Compound	Space group	Functional	Remark	Highest zone-center phonon frequency [cm-1]
GaAlO3	R-3	r2SCAN	without LO-TO splitting	731